First-principles data

TiZrSbP (P63mc) | PBEsol + SOC | phonon-limited resistivity at 300 K 34.0 μΩ cm